Computed values

At the LAK on r2SCAN geometries level, an O atom (bonded to 2 In and 1 Ga; 3.99 Å from the defect) at interstitial H (charge -1; as a hydroxyl; nearest metals Ga at 2.4 Å, Zn at 2.6 Å, In at 2.6 Å, Ga at 3.0 Å and Ga at 3.1 Å) in amorphous InGaZnO4 of low density (4.75 g/cm³) (remark: such values missed their lab check; a learned potential made the glass; metals trap two of the electrons, and in HSE06 such forms are almost never as stable as charge +1; includes a lasting rearrangement of the glass) shows a quadrupole coupling C_Q of ¹⁷O of 3.58 MHz.